r²SCAN+rVV10 on rescaled r²SCAN geometries run on ScAl (Pm-3m, #221), B bound to the Sc vacancy, B with 4 Al and 3 Sc neighbors (remark: not checked against measurements; a site further from the vacancy may bind it more) finished: binding energy of interstitial B to the vacancy (positive if they attract, without zero-point energy) = -0.39 eV, binding energy of interstitial B to the vacancy (positive if they attract, with zero-point energy from r2SCAN) = -0.34 eV
r²SCAN on HSE06 geometries run on corundum (Al2O3), La-on-Al substitution next to a Ca-on-Al substitution, charge 0, spin 1/2, about C1 symmetry, nucleus: O with 4 Al at 1.85 to 1.99 Å, 2.58 Å from the atom with the most spin (remark: in a test radical the isotropic part was over 25% off the all-electron value) finished: isotropic ¹⁷O hyperfine coupling a = -4.03 MHz, axial ¹⁷O hyperfine coupling b (A∥ = a + 2b) = -4.81 MHz
G0W0@ωB97X-D3(BJ)//ωB97X-D3(BJ) run on gaseous CpH, name: cyclopentadiene finished: binding energy of occupied level 7 (counted from the highest, with levels of like energy grouped) = 17.3 eV, binding energy of occupied level 8 (counted from the highest, with levels of like energy grouped) = 17.8 eV, binding energy of occupied level 9 (counted from the highest, with levels of like energy grouped) = 18.4 eV
optB86b-vdW on r²SCAN geometries run on NbC (Fm-3m), Os on Nb's site, rich limits set by the pure elements or spontaneous vacancies, ignoring other compounds (remark: not checked against measurements) finished: solution energy (Nb-rich, Os from bulk Os) = 2.57 eV, solution energy (C-rich, Os from bulk Os) = 2.45 eV
RPBE//r²SCAN+rVV10 run on amorphous SiO2 surface with 4.1 fluorine atoms per square nanometer, etch step (*O)2SiF2 + ClF3(g) → (*O)SiF3 + *OClF2 (ClF3 breaking the Si-O back bond), at the silicon atom that originally has 1.56 and 1.58 Å Si-F bonds and 1.60 and 1.61 Å Si-O bonds, losing the 1.61 Å bond, 1.45 nm² per cell (remark: r2SCAN+rVV10 missed its lab check on barriers; a lower path may exist; one patch of a glass that a learned potential made; one site of one small amorphous model; the surface is metastable, as it has a lower form) finished: activation barrier (from the adsorbed state) = 0.66 eV, transition-state energy (relative to the separated reactants) = 1.12 eV, reverse barrier = 0.72 eV, overall barrier (largest rise from any state to a later one) = 1.12 eV
PW6B95-D3(BJ)//ωB97X-D3(BJ) run on the gas-phase protolysis BBr(OCH3)2 + CH3OH → B(OCH3)3 + HBr finished: reaction enthalpy at 298 K = -53.5 kJ/mol
HSE06 run on monoclinic ZrO2, Ta-on-Zr substitution next to a Sr-on-Zr substitution, charge -2, spin 1/2, about C1 symmetry, nucleus: O with 1 Ta at 2.04 Å and 2 Zr at 2.09 to 2.15 Å, 2.04 Å from the atom with the most spin finished: net p spin on the atom (in its PAW sphere) = 0.001 electrons
LAK on r²SCAN geometries run on amorphous In-Ga-Zn oxide (In:Ga:Zn = 2:3:1), O atom (bonded to 3 Ga at 1.85 to 2.02 Å), defect-free, quenched sample 8 (remark: such values missed their lab check; a learned potential made the glass) finished: quadrupole coupling C_Q of ¹⁷O = 3.24 MHz
r²SCAN with a full core hole run on amorphous In-Zn oxide (In:Zn = 5:1), O atom (neighbours In at 2.04 Å (which has 6 O), In at 2.09 Å (6 O), In at 2.09 Å (5 O)), defect-free, quenched sample 5, 1 eV broadening, energy scale calibrated to ZnO's measured peak (remark: such values missed their lab check; a learned potential made the glass) finished: onset of the O K-edge absorption (where the cross-section reaches 0.25 Mb) = 531.21 eV, centroid of the O K-edge absorption (over 528 to 548 eV) = 538.54 eV, peak energy of the O K-edge absorption (1st of 4 peaks) = 532.8 eV, peak energy of the O K-edge absorption (2nd of 4 peaks) = 537.5 eV, peak energy of the O K-edge absorption (3rd of 4 peaks) = 539.8 eV, peak energy of the O K-edge absorption (4th of 4 peaks) = 542.7 eV
r²SCAN ΔSCF run on amorphous Ga-Zn oxide (Ga:Zn = 1:5), Zn atom (neighbours O at 1.97, 1.97 and 2.03 Å; H at 1.61 Å; nearest metal Zn at 2.76 Å; 1.61 Å from the defect) at interstitial H (charge -1; as H on metal; nearest metals Zn at 1.6 Å, Zn at 1.7 Å, Ga at 3.3 Å, Zn at 3.4 Å and Zn at 3.5 Å) (remark: not checked against measurements; a learned potential made the glass; usually not the lowest form at this charge; includes a lasting rearrangement of the glass; without the cell's charged background, about 0.2 eV higher per unit of positive charge) finished: core-level Zn 2p binding-energy shift (relative to its element's mean in the defect-free film) = 0.11 eV
r2SCAN run on diamond (C), C self-interstitial next to Sn on a lattice site, charge +1, Cs symmetry, further mode above the host's phonon bands: the 4th highest of 4 calculated, largest on a C with 4 C as neighbours (remark: the defect has a further local mode, which wasn't calculated) finished: harmonic wavenumber = 1381 cm-1
DD-r²SCAN run on Si-I, F in an interstitial position next to Se on a lattice site, most favourable atomic arrangement for each defect charge finished: lowest principal value of the elastic dipole (positive if it expands the crystal) (charge +1, Fermi level at the valence band top) = 4.5 eV, middle principal value of the elastic dipole (positive if it expands the crystal) (charge +1, Fermi level at the valence band top) = 4.5 eV, highest principal value of the elastic dipole (positive if it expands the crystal) (charge +1, Fermi level at the valence band top) = 22.2 eV